DFT results

Formula & Space group & System & Theory & Remark & Result \\
\hline
NiGe(BO3)2 & R-3 & temperature: 300 & Boltzmann equation in r2SCAN+U & without scattering by spins & average κ$_{lat}$ (r2SCAN+U, 300 K) 21.1 W/mK; smallest principal value of the lattice thermal conductivity tensor at room temperature from the Boltzmann transport equation with r²SCAN+U 17.05 W/mK; κ$_L$,max/κ$_L$,min at room temperature from the r²SCAN+U phonon BTE 1.36 \\
CuPN$_2$ & I-42d & - & r2SCAN+rVV10 & - & net magnetic moment μ 0.00 μ_B/atom \\
Mg$_2$Zr$_7$O$_{16}$ & P-1 & temperature: 300 & Boltzmann equation in PET-MAD, on a structure that the potential relaxed and DFT didn't & - & proportion of lattice thermal conductivity due to interband phonon tunnelling at room temperature (Boltzmann transport, machine-learned interatomic potential) 70.78 %; four-phonon scattering rate normalized to the total rate for heat-carrying phonons at room temperature (BTE with MLP force constants) 8.7 %; thermal-conductivity-weighted median phonon mean free path at room temperature from the BTE with a machine-learning interatomic potential 1.1 nm; lattice thermal conductivity κ$_a$ at room temperature (Boltzmann transport, ML potential) 1.52 W/mK; b-axis lattice thermal conductivity at room temperature (machine-learned interatomic potential, phonon BTE) 1.51 W/mK; lattice thermal conductivity along the c axis at room temperature (BTE, MLIP) 1.58 W/mK \\
RaSiO$_3$ & Pnma & - & r2SCAN & - & high-frequency dielectric constant ε$_∞$ (r2SCAN) 2.88 \\
Sr2GaNbO6 & I4/m & gap: G0W0, wavelength: 193, period: 100, width: 30, height: 150 & Meep, on r2SCAN with the gap of G0W0 from r2SCAN & - & extinction ratio of the wire-grid polariser at a wavelength of 193 nm 43.3 dB; TM transmittance of the wire-grid polarizer at 193 nm 17 % \\
TlCuPSe$_3$ & P2$_1$/c & - & r2SCAN & - & net magnetic moment μ 0.00 μ_B/atom \\
ZnIn$_2$GeN$_4$ & I-42m & - & r2SCAN & - & calculated lowest direct bandgap 0.77 eV \\
Ni$_5$Al$_6$O$_{14}$ & C2/m & temperature: 1600 & PET-OMat, by classical dynamics & - & mean linear thermal expansion coefficient from 300 to 1600 K by molecular dynamics with a universal interatomic potential 12.8 ppm/°C \\
MnPo & F-43m & - & r2SCAN+rVV10 & - & largest atomic magnetic moment 4.40 μB; volume magnetization μ$_{0M}$ 0.00 T; FM stabilisation energy against the most favourable competing order -80 meV per magnetic atom \\
Sn$_4$O$_7$ & P4$_2$/m & - & r2SCAN & - & high-frequency dielectric constant ε$_∞$ (r2SCAN) 4.98 \\
HgZnSnTe$_4$ & I-4 & temperature: 600, carriers: electrons, doping: 19 & r2SCAN & - & ratio of the maximum n-type power factor along the best axis to the worst-axis power factor at the same carrier concentration (AMSET, 600 K) 6.5; peak n-type ZT at 600 K with an assumed lattice thermal conductivity 0.65; electron deformation potential 1.3 eV; ε$_∞$ (AMSET input) 10.4 \\
chromium orthophosphate & Cmmm & - & r2SCAN+U & - & heat of formation -2.18 eV/atom \\
BeCN$_2$ & I-4m2 & - & r2SCANh & without LO-TO splitting & ω$_{max}$(Γ) 2171 cm-1 \\
Cs$_2$SnH$_6$ & Fm-3m & - & r2SCAN & - & heat of formation -0.11 eV/atom \\
SmIn₂Ga₃O₉ & #185 & - & r2SCAN & 4f moments left out & net magnetic moment μ 0.00 μ_B/atom \\
AlSi4C4N & R3m & - & HSE06 & - & heat of formation -0.49 eV/atom \\